DFT results

Within r2SCAN, Rh (Fm-3m, cubic) (under uniaxial strain perpendicular to (111), in-plane lattice parameters fixed) is found to have a longitudinal modulus (at small strain) of 545 GPa.
the aqueous cleavage of the Si-Si bond of SiH2(OH)-SiH2PH2 (a cluster model of phosphorus-doped silicon) by HF (3 added explicit waters, c(etchant) = 1 mol/L, along the associative path) was studied in PBE0-D3(BJ)/SMD//B3LYP-D4 (remark: this method missed its lab check), where its Gibbs energy of the reactant complex relative to the separated reactants (25 °C) equals 17.7 kJ/mol, its Gibbs energy of the first transition state relative to the separated reactants (Si-F forms and H transfer, 25 °C) equals 61.2 kJ/mol, its Gibbs energy of the intermediate relative to the separated reactants (adduct, 25 °C) equals 50.9 kJ/mol, its Gibbs energy of the second transition state relative to the separated reactants (Si-Si breaks and 2 H transfers, 25 °C) equals 85.1 kJ/mol and its Gibbs energy of the product complex relative to the separated reactants (25 °C) equals -75.4 kJ/mol.
the gas-phase ligand exchange Ga(CH3)3 + BH3 → GaH(CH3)2 + BH2CH3 was studied in ωB97M-V//ωB97X-D3(BJ) (remark: not checked against measurements), where its reaction enthalpy at 298 K equals -24.5 kJ/mol, its Gibbs energy of reaction at 100 °C and 1 bar equals -32.4 kJ/mol, its Gibbs energy of reaction at 200 °C and 1 bar equals -34.9 kJ/mol, its Gibbs energy of reaction at 300 °C and 1 bar equals -37.4 kJ/mol and its Gibbs energy of reaction at 400 °C and 1 bar equals -39.9 kJ/mol.
Phosphorus substituting for oxygen in MgO (μ_tot(q = +2) = 1 μB, μ_tot(q = +1) = 2 μB) was studied in r²SCAN + one-dimensional multiphonon theory with HSE06 coupling (remark: one charge is never the lowest (negative U); a lower electronic state was found; one vibration describes it poorly; such values missed their lab check badly, and real capture can be far faster), where its direct multiphonon capture cross-section at 300 K (hole capture at charge +1) equals 4.5e-18 cm².